DFT results

compound & space group & case & method & remark & result \\
\hline
Pd$_{2}$Te$_{3}$ & R$\bar{3}$ & - & BEEF-vdW & - & density of states within about 0.2 eV of the Fermi level 0.579 states/eV per atom \\
SrEuCa$_{12}$ & R$\bar{3}$ & - & PBEsol & - & density 2.096 g/cm³; mean distance to the nearest neighbour 3.727 Å; lattice constant a 16.24 Å; lattice constant c 7.501 Å; mean distance from Eu to its 8 nearest neighbours 3.748 Å; mean distance from Sr to its 8 nearest neighbours 3.796 Å \\
MgCdSTe & Pmm2 & selenium atom occupying a tellurium lattice site ($\mathrm{Se_{Te}}$), 1 in 8 & r2SCAN & - & lattice constant a 4.328 Å; lattice constant b 4.351 Å; lattice constant c 6.039 Å; mean distance from the doped site to its 4 nearest neighbours 2.618 Å; change in volume per atom -1.424 % \\
Pb4SnSe2Te3 & Imm2 & - & HSE06 & - & calculated widest gap near the Fermi level 0.715 eV; calculated gap between filled and empty levels 0.715 eV \\
Cd$_{3}$ZnS$_{3}$Te & R3m & (11$\bar{2}$0) slab, 4.1 Å film & PBEsol+D3(BJ) & doubtful: it includes the strain energy of another functional's geometry & surface energy 0.9 J/m2 \\
LaAg2O4 & I41/a & - & MS0 & - & density of states within about 0.4 eV of the Fermi level 0.439 states/eV per atom \\
PtCu$_{5}$Ni & P1 & - & r2SCAN & - & volume 12 Å³/atom \\
La$_{4}$YSe$_{5}$ & I4/mmm & - & LDA & - & density of states within about 0.4 eV of the Fermi level 0.513 states/eV per atom \\
Mg4Mo3WN8 & Imm2 & - & SevenNet-0 (machine-learned potential) & - & bulk modulus 288 GPa \\
gittinsite (CaZrSi$_{2}$O$_{7}$) & - & gallium atom occupying a silicon lattice site ($\mathrm{Ga_{Si}}$), 1 in 6 & PBEsol & - & substitution energy 5.6 eV \\
SrMgAg & Pnma & (001) slab, 8.8 Å film & HSEsol & doubtful: it includes the strain energy of another functional's geometry & surface energy 0.7 J/m2 \\
YRhZn$_{2}$Cd$_{2}$ & Imm2 & - & PBEsol & - & volume 17 Å³/atom \\
RuIr$_{3}$ & R$\bar{3}$m & (10$\bar{1}$0) slab, 7.8 Å film & BLYP & - & density of states within about 0.2 eV of the Fermi level 1.266 states/eV per atom \\
V$_{3}$Ru & Fm$\bar{3}$m & (110) slab, 4.2 Å film & HSE06 & - & work function 4.5 eV \\
Cs$_{2}$PdTe$_{2}$ & Immm & (100) slab, 4.1 Å film & HISS & - & calculated band gap 1.4 eV \\
Rb$_{2}$NbCl$_{6}$ & Fm$\bar{3}$m & (111) slab, 23.0 Å film & WC & doubtful & work function 3.9 eV \\
Sc3As2Se & Immm & (001) surface, 11.5 Å film & HSE06 & - & work function 3.8 eV \\
BaPbHf$_{2}$O$_{6}$ & Fm$\bar{3}$m & - & SCAN & - & electron effective mass 0.38 m_e \\
ZrSn$_{2}$PtSe$_{8}$ & C2 & 2D slab, 2 layers & rVV10 & - & electron affinity 5.2 eV \\
NaAuSe2 & P21/c & neutral O interstitial, 32-atom cell & r2SCAN+D3(BJ) & - & calculated widest gap near the Fermi level 1.060 eV; calculated gap between filled and empty levels 1.060 eV \\
Sc$_{4}$Rh$_{2}$CuZn & R$\bar{3}$m & (10$\bar{1}$0) slab, 6.6 Å film & HSE06 & - & calculated band gap 0.0 eV \\
Y6ZnSe5 & C2/m & - & r2SCAN & - & shortest distance between two atoms 2.797 Å \\
1T-titanium diselenide & P$\bar{3}$m1 & gold atom occupying a titanium lattice site ($\mathrm{Au_{Ti}}$), 1 in 9 & PET-OMat-S (machine-learned potential) & doubtful: it includes the strain energy of another functional's geometry & substitution energy 4.2 eV \\
MgYAl & P31m & Ge substituting for Al (next to 3 Mg and 6 Y), 1 in 9 & HSE06 & doubtful: it includes the strain energy of another functional's geometry & substitution energy -1.0 eV \\
Hf$_{6}$InN & R$\bar{3}$ & neutral helium in an interstitial position ($\mathrm{He_{i}}$), 32-atom cell & r2SCAN & - & largest shift of a host atom 0.227 Å \\
orthorhombic bismuth metasilicate & Cmc2$_{1}$ & - & evGW0@r2SCAN & - & calculated widest gap near the Fermi level 4.185 eV; calculated gap between filled and empty levels 4.185 eV \\
Sc$_{2}$S$_{2}$Te & Immm & (010) slab, 7.6 Å film & EV93 & - & ionization potential 5.0 eV \\
Ag$_{3}$PSe$_{4}$ & Pmn2$_{1}$ & (100) slab, 3.9 Å film & HSE12 & - & ionization potential 6.1 eV \\
V$_{4}$N$_{3}$ & I4/mmm & (100) slab, 10.1 Å film & HISS & doubtful: it includes the strain energy of another functional's geometry & surface energy 1.5 J/m2 \\
ScPdAuAg & I-4m2 & - & PET-MAD-S 1.6 (machine-learned potential) & doubtful: it relaxed to a cell whose proportions differ from the given one's by over 8% & lowest optical phonon at the zone centre (negative if imaginary) 102.3 cm⁻¹ \\
Pd$_{3}$AgCu$_{2}$ & P$\bar{3}$m1 & (10$\bar{1}$0) slab, 4.7 Å film & HSE06 & doubtful: the k-mesh, or the interpolation on it, may be too coarse & work function 4.9 eV \\
ScAgGa & Immm & (100) slab, 4.5 Å film & r2SCAN & - & surface energy 1.3 J/m2 \\